zinc tungsten oxide ZnW2O5 [P3m1] by r2SCAN → D_calc 9.51 g cm⁻³, formation energy with respect to competing phases 65 meV/atom, cohesive energy E_c 5.89 eV/atom
intermetallic Hf2MnCo [Fm-3m] by r2SCAN → modulus of rigidity 87 GPa, elastic modulus 221 GPa
ordered Ge0.5Si0.5H [P213], (310) surface by r2SCAN → surface energy σ 0.79 J/m²
YNiO5P [P21/c] by r²SCAN+U+rVV10 → enthalpy of formation -2.70 eV/atom
AlGa3Sc2FeCu5O13 [P3m1] by r²SCAN+U → modulus of rigidity 55 GPa, elastic modulus 150 GPa
ZrReO4 [I41md] by r2SCAN → volume 12.1 Å^3/atom
yttrium chromium selenide YCr2Se4 [I41/amd] by r2SCAN → D_calc 5.43 g cm⁻³, formation energy with respect to competing phases 131 meV/atom, cohesive energy E_c 4.20 eV/atom, total DOS at the Fermi energy 0.62 per eV per atom
Ti2HfGe3F18 [P-1] by HSE06 → calculated minimum vertical gap between the valence and conduction bands 5.17 eV
titanium chromium germanide TiCrGe [P-62m], (0001) surface by r2SCAN → surface energy σ 1.98 J/m²
silver magnesium iodide Ag2MgI4 [I-42m] by r2SCAN → magnetic moment 0.00 μB/atom
nickel(II) oxide (NiO) [P63/mmc] by r²SCAN+U → D_calc 6.72 g cm⁻³, formation energy with respect to competing phases 79 meV/atom; vs measured: NiO (bunsenite, Fm-3m): density 6.67 g/cm³
bismuth magnesium vanadium oxide BiMgVO5 [P21/c] by r²SCAN+rVV10 → calculated band gap 3.46 eV